Simulation summary

r2SCAN predicts that BaSrIn2Se5 (Pbca) has a cell volume per atom of 30.2 Å3/atom.
r2SCAN+U predicts that Fe2O(AsO4) (P21/c) has a cell volume per atom of 13.3 Å3/atom.
r2SCAN+rVV10 predicts that CaMg4Te5 (I-4) has a cell volume per atom of 35.2 Å3/atom.
r2SCAN+rVV10 predicts that GaAsO3 (R-3) has a cell volume per atom of 13.1 Å3/atom.